Calculated properties

- Sb2Te3, recoiling Sb atom, tetradymite structure, bonded to 6 Te, 140-atom cell at 0 K, at r2SCAN+rVV10's lattice, kicked about 3° off the line of one of its bonds, away from that neighbour, 3° from pointing at a bonded neighbour, 127° from the c axis, on a line that passes 0.2 Å from the Te atom 3.2 Å ahead: r2SCAN molecular dynamics (remark: not checked against measurements; from the kinematics of one head-on collision with a free atom) threshold H ion energy for any lasting displacement damage 663 eV, threshold He ion energy for any lasting displacement damage 175 eV, threshold B ion energy for any lasting displacement damage 72.1 eV, threshold F ion energy for any lasting displacement damage 46.3 eV, threshold Ar ion energy for any lasting displacement damage 29.0 eV, threshold As ion energy for any lasting displacement damage 22.9 eV
- AlAs (F-43m, cubic), arsenic recoil atom, [-0.08 -1 -0.75] knock-on in a 144-atom cell at 0 K, 4-fold coordinated by Al, launched 33° from the vector to a bonded neighbour, initial line of flight passing 0.6 Å from the As atom 4.0 Å ahead: r2SCAN molecular dynamics (remark: not checked against measurements; from the kinematics of one head-on collision with a free atom) threshold H ion energy for any lasting displacement damage 855 eV, threshold He ion energy for any lasting displacement damage 233 eV, threshold B ion energy for any lasting displacement damage 102 eV, threshold F ion energy for any lasting displacement damage 69.4 eV, threshold Ar ion energy for any lasting displacement damage 49.4 eV, threshold As ion energy for any lasting displacement damage 44.8 eV